DFT results

PtTaSe₃Te [No. 8], freestanding sheet, 4 monolayers | HSE06+D3(BJ) | theoretical band-gap energy 0.0 eV
(101)-oriented CuScOS surface [No. 129], 13.2 Å thick film | r2SCAN meta-GGA (remark: doubtful: it includes the strain energy of another functional's geometry) | surface energy σ 0.3 J m⁻²